Calculated properties

1. a-InGaZnO₄ cooled at a rate of 270 × 10¹² K/s, Ga atom (bonded to 4 O at 1.80 to 1.92 Å) (the lower in coupling of 2 such), defect-free, melt-quenched sample 2: r2SCAN with semicore states (remark: such values missed their lab check; a learned potential made the glass) ⁷¹Ga quadrupole coupling C_Q (eQV_zz/h) -23.4 MHz